Task: estimate the DFT-r2SCAN result for Ba2SrCa3 in Cmmm.
Answer: elastic stiffness constant C$_{11}$ 15.1 GPa, elastic stiffness constant C$_{12}$ 12.5 GPa, elastic stiffness constant C$_{13}$ 11.5 GPa, elastic stiffness constant C$_{22}$ 11.9 GPa, elastic stiffness constant C$_{23}$ 11.5 GPa and elastic stiffness constant C$_{33}$ 15.4 GPa

Task: estimate the r2SCAN+rVV10 result for Y$_6$ZnTe$_3$Se$_2$ in C2/m, no. 12.
Answer: elastic stiffness constant C$_{46}$ 20.7 GPa

Q: What does DFT-r2SCAN give for Ni$_8$RhSe$_8$ in Fm$\bar{3}$m, no. 225?
A: The elastic stiffness constant C$_{11}$ is 165 GPa, the elastic stiffness constant C$_{12}$ is 76.6 GPa and the elastic stiffness constant C$_{44}$ is 39.3 GPa.

Q: What does r2SCAN+U give for Nb$_2$MoO$_6$ in C2/m, no. 12?
A: The elastic stiffness constant C$_{44}$ is 148 GPa, the elastic stiffness constant C$_{55}$ is 124 GPa, the elastic stiffness constant C$_{66}$ is 85.8 GPa, the elastic stiffness constant C$_{15}$ is -43.6 GPa, the elastic stiffness constant C$_{25}$ is 0.7 GPa and the elastic stiffness constant C$_{35}$ is 44.8 GPa.

Task: estimate the r2SCAN+rVV10 result for C$_{12}$H$_8$MoN$_2$O$_4$Zn in P2$_1$/m, no. 11 (remark: elastically unstable).
Answer: elastic stiffness constant C$_{11}$ 47.1 GPa, elastic stiffness constant C$_{12}$ 8.2 GPa, elastic stiffness constant C$_{13}$ 20.9 GPa, elastic stiffness constant C$_{22}$ 42.6 GPa, elastic stiffness constant C$_{23}$ 8.0 GPa and elastic stiffness constant C$_{33}$ 34.6 GPa

Q: What does DFT-r2SCAN give for CaMg3Rh in P21/m (remark: elastically unstable)?
A: The elastic stiffness constant C$_{46}$ is 7.6 GPa.

Q: What does DFT-r2SCAN give for Ho3Cu4Si4 in Immm?
A: The elastic stiffness constant C$_{11}$ is 230 GPa, the elastic stiffness constant C$_{12}$ is 76.0 GPa, the elastic stiffness constant C$_{13}$ is 57.7 GPa, the elastic stiffness constant C$_{22}$ is 215 GPa, the elastic stiffness constant C$_{23}$ is 54.9 GPa and the elastic stiffness constant C$_{33}$ is 240 GPa.

Task: estimate the DFT-r2SCAN result for ScMn$_2$Si$_2$ in I4/mmm, no. 139.
Answer: elastic stiffness constant C$_{11}$ 200 GPa, elastic stiffness constant C$_{12}$ 122 GPa, elastic stiffness constant C$_{13}$ 81.5 GPa, elastic stiffness constant C$_{33}$ 254 GPa, elastic stiffness constant C$_{44}$ 94.0 GPa and elastic stiffness constant C$_{66}$ 119 GPa

Task: estimate the r2SCAN+rVV10 result for Ba$_2$ZnP$_2$ in Ibam, no. 72.
Answer: elastic stiffness constant C$_{44}$ 14.6 GPa, elastic stiffness constant C$_{55}$ 21.8 GPa and elastic stiffness constant C$_{66}$ 19.8 GPa

Task: estimate the DFT-r2SCAN result for Fe$_5$Zn$_3$ in Cmmm, no. 65.
Answer: elastic stiffness constant C$_{44}$ 134 GPa, elastic stiffness constant C$_{55}$ 109 GPa and elastic stiffness constant C$_{66}$ 98.8 GPa

Task: estimate the r2SCAN+rVV10 result for CuMnFeTe3 in P21/m.
Answer: elastic stiffness constant C$_{11}$ 33.4 GPa, elastic stiffness constant C$_{12}$ 19.4 GPa, elastic stiffness constant C$_{13}$ 15.2 GPa, elastic stiffness constant C$_{22}$ 60.3 GPa, elastic stiffness constant C$_{23}$ 17.5 GPa and elastic stiffness constant C$_{33}$ 57.3 GPa

Task: estimate the r2SCAN+U result for BaAg2NiF6 in P21/c.
Answer: elastic stiffness constant C$_{44}$ 20.2 GPa, elastic stiffness constant C$_{55}$ 10.3 GPa, elastic stiffness constant C$_{66}$ 17.6 GPa, elastic stiffness constant C$_{15}$ 3.0 GPa, elastic stiffness constant C$_{25}$ 12.6 GPa and elastic stiffness constant C$_{35}$ -10.3 GPa

Q: What does DFT-r2SCAN give for KNd(SO$_4$)$_2$·H$_2$O in P2$_1$/c, no. 14?
A: The elastic stiffness constant C$_{11}$ is 78.0 GPa, the elastic stiffness constant C$_{12}$ is 30.3 GPa, the elastic stiffness constant C$_{13}$ is 31.3 GPa, the elastic stiffness constant C$_{22}$ is 41.8 GPa, the elastic stiffness constant C$_{23}$ is 22.8 GPa and the elastic stiffness constant C$_{33}$ is 81.7 GPa.

Task: estimate the DFT-r2SCAN result for ordered Mg$_{0.2}$Cd$_{0.8}$O in I4/m, no. 87.
Answer: elastic stiffness constant C$_{16}$ -4.1 GPa

Task: estimate the DFT-r2SCAN result for La4Co3C5 in C2/m.
Answer: elastic stiffness constant C$_{11}$ 178 GPa, elastic stiffness constant C$_{12}$ 48.4 GPa, elastic stiffness constant C$_{13}$ 102 GPa, elastic stiffness constant C$_{22}$ 162 GPa, elastic stiffness constant C$_{23}$ 49.7 GPa and elastic stiffness constant C$_{33}$ 114 GPa

Task: estimate the DFT-r2SCAN result for La2GeSi in Amm2.
Answer: elastic stiffness constant C$_{44}$ 43.8 GPa, elastic stiffness constant C$_{55}$ 44.8 GPa and elastic stiffness constant C$_{66}$ 63.6 GPa

Task: estimate the DFT-r2SCAN result for Bi$_2$Cu$_3$O$_8$ in P2$_1$/c, no. 14.
Answer: elastic stiffness constant C$_{11}$ 169 GPa, elastic stiffness constant C$_{12}$ 56.1 GPa, elastic stiffness constant C$_{13}$ 92.0 GPa, elastic stiffness constant C$_{22}$ 72.6 GPa, elastic stiffness constant C$_{23}$ 62.9 GPa and elastic stiffness constant C$_{33}$ 219 GPa

Q: What does r2SCAN+rVV10 give for C$_{28}$H$_{16}$Cu$_2$F$_8$N$_2$O$_{10}$ in P$\bar{1}$, no. 2?
A: The elastic stiffness constant C$_{11}$ is 27.3 GPa, the elastic stiffness constant C$_{12}$ is 13.7 GPa, the elastic stiffness constant C$_{13}$ is 17.0 GPa, the elastic stiffness constant C$_{22}$ is 63.2 GPa, the elastic stiffness constant C$_{23}$ is 27.9 GPa and the elastic stiffness constant C$_{33}$ is 39.9 GPa.

Task: estimate the DFT-r2SCAN result for Ca$_2$Sc$_3$Sn$_4$ in P2$_1$/c, no. 14.
Answer: elastic stiffness constant C$_{46}$ -1.5 GPa

Q: What does DFT-r2SCAN give for Zr$_3$Au$_4$Ga$_2$ in C2/m, no. 12?
A: The elastic stiffness constant C$_{44}$ is 59.2 GPa, the elastic stiffness constant C$_{55}$ is 64.0 GPa, the elastic stiffness constant C$_{66}$ is 67.6 GPa, the elastic stiffness constant C$_{15}$ is -28.7 GPa, the elastic stiffness constant C$_{25}$ is -11.2 GPa and the elastic stiffness constant C$_{35}$ is -21.4 GPa.

Task: estimate the DFT-r2SCAN result for LaMg$_2$Ga$_4$ in Immm, no. 71.
Answer: elastic stiffness constant C$_{11}$ 139 GPa, elastic stiffness constant C$_{12}$ 24.0 GPa, elastic stiffness constant C$_{13}$ 34.1 GPa, elastic stiffness constant C$_{22}$ 103 GPa, elastic stiffness constant C$_{23}$ 31.0 GPa and elastic stiffness constant C$_{33}$ 139 GPa

Q: What does r2SCAN+rVV10 give for SnGe4Te5 in Immm?
A: The elastic stiffness constant C$_{44}$ is 10.6 GPa, the elastic stiffness constant C$_{55}$ is 79.2 GPa and the elastic stiffness constant C$_{66}$ is 27.0 GPa.

Task: estimate the r2SCAN+rVV10 result for Cs2Te2 in Pbam.
Answer: elastic stiffness constant C$_{11}$ 25.1 GPa, elastic stiffness constant C$_{12}$ 8.1 GPa, elastic stiffness constant C$_{13}$ 9.8 GPa, elastic stiffness constant C$_{22}$ 28.3 GPa, elastic stiffness constant C$_{23}$ 12.0 GPa and elastic stiffness constant C$_{33}$ 29.4 GPa

Task: estimate the DFT-r2SCAN result for Ba$_3$Pd$_2$Ge$_4$ in C2/m, no. 12.
Answer: elastic stiffness constant C$_{11}$ 81.4 GPa, elastic stiffness constant C$_{12}$ 40.0 GPa, elastic stiffness constant C$_{13}$ 36.7 GPa, elastic stiffness constant C$_{22}$ 87.3 GPa, elastic stiffness constant C$_{23}$ 45.0 GPa and elastic stiffness constant C$_{33}$ 84.3 GPa

Q: What does r2SCAN+U give for GdVO$_3$ in Pc, no. 7?
A: The elastic stiffness constant C$_{46}$ is -0.7 GPa.

Q: What does DFT-r2SCAN give for BaSrAg in C2/m?
A: The elastic stiffness constant C$_{11}$ is 20.9 GPa, the elastic stiffness constant C$_{12}$ is 12.8 GPa, the elastic stiffness constant C$_{13}$ is 9.6 GPa, the elastic stiffness constant C$_{22}$ is 25.8 GPa, the elastic stiffness constant C$_{23}$ is 10.9 GPa and the elastic stiffness constant C$_{33}$ is 29.8 GPa.

Q: What does r2SCAN+U give for ZnCrSnF$_6$ in Cc, no. 9?
A: The elastic stiffness constant C$_{44}$ is 13.2 GPa, the elastic stiffness constant C$_{55}$ is 14.6 GPa, the elastic stiffness constant C$_{66}$ is 15.2 GPa, the elastic stiffness constant C$_{15}$ is -3.4 GPa, the elastic stiffness constant C$_{25}$ is 4.0 GPa and the elastic stiffness constant C$_{35}$ is -2.5 GPa.

Task: estimate the DFT-r2SCAN result for Ca$_8$Al$_3$ in P$\bar{1}$, no. 2.
Answer: elastic stiffness constant C$_{45}$ 0.0 GPa, elastic stiffness constant C$_{46}$ 5.0 GPa and elastic stiffness constant C$_{56}$ 1.0 GPa

Q: What does DFT-r2SCAN give for Sr2NiRh4As3 in P-4m2?
A: The elastic stiffness constant C$_{11}$ is 174 GPa, the elastic stiffness constant C$_{12}$ is 94.8 GPa, the elastic stiffness constant C$_{13}$ is 103 GPa, the elastic stiffness constant C$_{33}$ is 183 GPa, the elastic stiffness constant C$_{44}$ is 55.3 GPa and the elastic stiffness constant C$_{66}$ is 47.0 GPa.

Task: estimate the r2SCAN+rVV10 result for C$_3$H$_6$N$_2$O$_4$ in P2$_1$/c, no. 14.
Answer: elastic stiffness constant C$_{11}$ 40.0 GPa, elastic stiffness constant C$_{12}$ 7.0 GPa, elastic stiffness constant C$_{13}$ 6.1 GPa, elastic stiffness constant C$_{22}$ 21.2 GPa, elastic stiffness constant C$_{23}$ 8.0 GPa and elastic stiffness constant C$_{33}$ 35.1 GPa

Task: estimate the r2SCAN+U result for orthorhombic perovskite CaCoO$_3$.
Answer: elastic stiffness constant C$_{11}$ 140 GPa, elastic stiffness constant C$_{12}$ 97.9 GPa, elastic stiffness constant C$_{13}$ 77.5 GPa, elastic stiffness constant C$_{22}$ 246 GPa, elastic stiffness constant C$_{23}$ 115 GPa and elastic stiffness constant C$_{33}$ 210 GPa

Task: estimate the DFT-r2SCAN result for KCu$_3$S$_2$ in C2/m, no. 12.
Answer: elastic stiffness constant C$_{11}$ 113 GPa, elastic stiffness constant C$_{12}$ 29.2 GPa, elastic stiffness constant C$_{13}$ 28.2 GPa, elastic stiffness constant C$_{22}$ 103 GPa, elastic stiffness constant C$_{23}$ 30.7 GPa and elastic stiffness constant C$_{33}$ 69.7 GPa